First-principles data

compound & case & theory & remark & log10 of the Eyring rate per bond in s⁻¹ (80 °C, 1 mol/L of etchant) \\
\hline
aqueous cleavage of the Si-O bond of Si(OH)2-O in the ring Si(OH)2O(SiH2O)4 (a cluster model of SiO2) by HF2⁻ & associative pathway, 3 additional explicit waters, etchant concentration 1 mol/L & LC-ωPBE-D3(BJ)/SMD//B3LYP-D4 & this method missed its lab check; the change with temperature is unreliable & 3.2 \\